Calculated properties

When interstitial H in amorphous In-Si oxide (In:Si = 14:1) (mean over sites) is calculated with DFT-r2SCAN (remark: a learned potential made the glass; probably too shallow; leaves out levels buried in the valence band, so may be too shallow), the occupied H single-particle level referenced to the conduction band edge, charge -1 is -0.73 eV.